Compound & Symmetry & System & Theory & E_vac − E_CBM [eV] \\
\hline
BaBiO2Br & I4mm & (100)-oriented surface, 8.1 Å film & PBEsol & 2.84 \\
MgZnO2 & C2/m & (010)-oriented surface, 6.0 Å film & RPBE & 3.11 \\
InS & P63/mmc & 2D sheet, 3 layers & PBEsol+D3 & 4.88 \\
CuBiOTe & P4/nmm & (100)-oriented surface, 4.0 Å film & r²SCAN & 3.66 \\